Computed values

MgBeSi2As4 [I-4], Ga substituting for Si (site 2 of 2), 1 in 10 / PBEsol / substitutional energy 0.15 eV
beta-PtO2, (100) slab, 13.4 Å slab / mTASK / vacuum work function 6.52 eV
In4Ga3P3Sb4 [P1], lead atom occupying an indium lattice site (site 2 of 4), sublattice concentration 1/8 / HSE06 (remark: doubtful: it includes the strain energy of another functional's geometry) / substitutional energy 1.31 eV
ordered Mg0.5Cd0.25Zn0.25S [P3m1], neutral sulfur monovacancy (site 4 of 8), 48 atoms per supercell, pure elements as reference / r2SCAN (remark: doubtful: it includes the strain energy of another functional's geometry) / formation enthalpy 3.54 eV
La3Sc3As2S [Cm] / PBEsol (remark: doubtful: the cell and its end members may not have kept one structure) / Sc6As2S–La6As2S mixing energy (C2/m endmembers as reference) 40.71 meV/atom
Ta2MnSe4 [P-1], neutral manganese monovacancy, 28-atom host supercell / PBEsol / near-Fermi-level density of states (DOS, window half-width ≈ 0.4 eV) 0.425 states/eV per atom / spin polarisation of the electronic states near the Fermi level 10.93 % / total spin moment per cell 4.297 μB / maximum local spin moment 3.869 μB
ordered Cs0.75Na0.25Te [Immm], (100) slab, 8.6 Å slab / PBEsol+D3 (remark: doubtful: it includes the strain energy of another functional's geometry) / γ_surf 0.28 J m-2
Mg2PdO4 [Cmmm], Cu substituting for Pd, 1 in 4 / PBEsol / substitutional energy 0.86 eV
ordered Fe3Al0.5In1.5Si3 [P1] / HSE06 / theoretical electronic band gap 0.87 eV
ordered Mg0.5Cd0.25Zn0.25O [P3m1] / r2SCAN+D3(BJ) / orientationally averaged effective hole mass (harmonic average) 1.099 m_0
PtS [P42/mmc], bismuth atom occupying a platinum lattice site, sublattice concentration 1/16 / r2SCAN / substitutional energy 1.60 eV
Cd2P2O7 [P-1], neutral Li interstitial, 44-atom cell, from the pure elements / PBEsol / formation enthalpy -0.61 eV
Ca2RuGa3 [P63/mmc], (10-10) slab, 9.5 Å slab / HSE06 / theoretical electronic band gap 0.00 eV
ZrTiO4 [P-421m], (100) surface, 9.4 Å film / PBEsol / γ_surf 0.95 J m-2
3R-TaSe2 [R3m] / TM / near-Fermi-level density of states (DOS, window half-width ≈ 0.4 eV) 0.648 states/eV per atom
RbLiCdS2 [C2/m], (010) slab, 4.2 Å slab / HISS / theoretical electronic band gap 3.75 eV
UHg2 [P6/mmm], (11-20) slab, 5.1 Å slab / HSE06 / near-Fermi-level density of states (DOS, window half-width ≈ 0.2 eV) 0.544 states/eV per atom / spin polarisation of the electronic states near the Fermi level -17.85 % / maximum local spin moment 2.778 μB
Ti3IrO [Cmcm], Ru substituting for Ir, 1 in 6 / PBEsol / substitutional energy 0.71 eV
BeZnS2 [Pmn21], (010) surface, 21.7 Å film / WC / CBM depth below vacuum 3.19 eV
ZrTi2N3 [P-3m1], O substituting for N (site 2 of 4), 1 in 24 / r2SCAN / near-Fermi-level density of states (DOS, window half-width ≈ 0.4 eV) 0.382 states/eV per atom
RuNiGaAl [Pmmm], neutral Ga vacancy, 32-atom cell / PBEsol+DMFT / largest long-lived d-shell local moment in the paramagnetic state 0.045 μB / instantaneous d-shell moment (maximum over sites) 1.396 μB
Sr4Sn2Bi5 [P-1] / HSE06 / near-Fermi-level density of states (DOS, window half-width ≈ 0.4 eV) 0.393 states/eV per atom
Cd7Se3Te4 [R3m], bismuth atom occupying a tellurium lattice site (site 2 of 4), sublattice concentration 1/12 / PBEsol (remark: doubtful: the moment doesn't fit the electron count, so bands are partly filled on this k-mesh) / total spin moment per cell 0.556 μB / maximum local spin moment 0.120 μB
BiAlTe3 [P21/m] / r2SCAN / mean atomic volume 38.1 Å^3/atom
Ga3N2P [Imm2], Te substituting for P, 1 in 5 / PBEsol / near-Fermi-level density of states (DOS, window half-width ≈ 0.4 eV) 0.104 states/eV per atom
K2HfNbO6 [Fm-3m] / r2SCAN / length of lattice vector a 8.145 angstrom
Sc3Ru2IrAl3 [P-62m], (10-10) slab, 17.6 Å slab / r2SCAN+SOC / γ_surf 1.71 J m-2
MnGeCl4 [C2/m], neutral hydrogen at an interstitial site, 36-atom host supercell / DD-r2SCANH / theoretical maximum gap around the Fermi energy 4.066 eV / theoretical energy gap between occupied and unoccupied states 0.885 eV / total spin moment per cell 29 μB / maximum local spin moment 4.594 μB
orthorhombic ZnSiN2, ruthenium atom occupying a zinc lattice site, Ru doping level: 12.5% / HSE06 / theoretical maximum gap around the Fermi energy 2.332 eV / theoretical energy gap between occupied and unoccupied states 2.332 eV / total spin moment per cell 2 μB / maximum local spin moment 1.260 μB
Mg9InSn2 [P4/mmm], lead atom occupying an indium lattice site, sublattice concentration 1/4 / HSE06 / near-Fermi-level density of states (DOS, window half-width ≈ 0.4 eV) 0.334 states/eV per atom
HfFeRhAl [F-43m], (110) slab, 4.3 Å slab / HSE06 / near-Fermi-level density of states (DOS, window half-width ≈ 0.2 eV) 0.415 states/eV per atom / spin polarisation of the electronic states near the Fermi level -25.74 % / maximum local spin moment 2.601 μB
In6AlPSb6 [P1] / PBEsol / theoretical energy gap between occupied and unoccupied states 0.035 eV